InGaAl2As2Sb2 (space group Pm), -1.2% biaxial strain in the (001) plane by SevenNet-l3i5 (machine-learned potential) → strain energy 2.247 meV atom⁻¹, mean in-plane stress σ_∥ (positive = tensile) -1.068 GPa
rhombohedral Co₂Ni₃Si₁₀ (space group R3̄m, No. 166), (0001) in-plane biaxial strain of -1.6% by GFN1-xTB (tight binding) (remark: doubtful: it relaxed to a cell whose proportions differ from the given one's by over 8%) → strain energy -4.519 meV atom⁻¹, mean in-plane stress σ_∥ (positive = tensile) 1.762 GPa
SnSb₂Te₄, 2D sheet, ε_biax = +0.8% in plane by PET-OMat-S (machine-learned potential) → strain energy 0.795 meV atom⁻¹, avg. in-plane σ_2D (tension > 0) 0.655 N/m
tetragonal Rb₂MgZnF₆ (space group P4/mmm, No. 123), (001) in-plane biaxial strain of +0.75% by PET-OMAD-S (machine-learned potential) → strain energy 0.627 meV atom⁻¹, mean in-plane stress σ_∥ (positive = tensile) 0.968 GPa
TiTaSiGe (space group Pmm2), +1% uniaxial strain along [010] by PET-OMat-S (machine-learned potential) → strain energy 0.257 meV atom⁻¹, uniaxial stress σ (positive in tension) 0.519 GPa
HgBa2Ca2Zn3O8 (space group P4/mmm), +1.6% uniaxial strain along [100], other dimensions held by PET-OMAD-S (machine-learned potential) → strain energy 1.808 meV atom⁻¹, uniaxial stress σ (positive in tension) 2.446 GPa
rhombohedral MgCdSe₂ (space group R3m, No. 160), (101̄0) in-plane biaxial strain of -1% by RPBE → strain energy 1.209 meV atom⁻¹, mean in-plane stress σ_∥ (positive = tensile) -0.658 GPa
monoclinic SnGeSi₁₀ (space group Cm, No. 8), under biaxial strain of -3% in the (100) plane, other dimensions fixed by AM05 → strain energy 27.50 meV atom⁻¹, mean in-plane stress σ_∥ (positive = tensile) -7.263 GPa